gaseous Sc(NMe2)2(OH), name: bis(dimethylamido)(hydroxo)scandium | ωB97X-D3(BJ) | Hirshfeld charge on the Sc atom: 0.73 e | Hirshfeld charge on each dimethylamido ligand: -0.22 e | Hirshfeld charge on the hydroxo ligand: -0.29 e